| formula | symmetry | method | result |
|---|---|---|---|
| Cu1 Sc1 Se3 Sr1 | Cmcm | r2SCAN | V_zz(Sr) 1.55 ×10²¹ V/m²; asymmetry parameter η of the Sr EFG tensor 0.59; absolute value of eQV_zz/h at the strontium nucleus 11.4 MHz; highest ν_NQR(Sr) 1.85 MHz; V_zz(Cu) 0.73 ×10²¹ V/m²; asymmetry parameter η of the Cu EFG tensor 0.54 |
| Ag1 Si3 Y2 | Fmmm | r2SCAN | absorptive part ε_2 of the interband dielectric function averaged from 800 to 2500 nm 24 |